Computed values

We ran hybrid DFT (HSE06) on the (10-1) facet of BaGeSiS4 (P21/m) (outermost layer S, subsurface Ba, from the bulk band edges) and found that its ionization potential (IP) is 5.39 eV.
When the vacancy-Si pair (V_Sc–Si_Sc) in cubic scandium(III) oxide is calculated with hybrid DFT (HSE06) (remark: the host may rearrange around Si_Sc–v_Sc(+1)), the (-2/+1) CTL above the VBM is 1.80 eV and the (-2/+1) CTL below the CBM is 3.90 eV.